LAK on r2SCAN geometries gives an O atom (bonded to 2 Ga and 1 Zn; 3.28 Å from the defect) at interstitial H (charge +1; as a hydroxyl; nearest metals Zn at 2.4 Å, Ga at 2.5 Å, Zn at 2.7 Å, Zn at 3.3 Å and Zn at 3.3 Å) in low-density a-InGaZnO<sub>4</sub> (ρ = 4.75 g/cm³) (remark: such values missed their lab check; a learned potential made the glass; includes a lasting rearrangement of the glass; the sign means little, as η is near 1) a NQCC C_Q for ¹⁷O of -4.70 MHz.